Simulation summary

Crystal & Symmetry & Theory & Density of states within about 0.4 eV of the Fermi energy [states/eV per atom] \\
\hline
monoclinic Y5ScSb6 & C2/m & HLE17 & 0.125 \\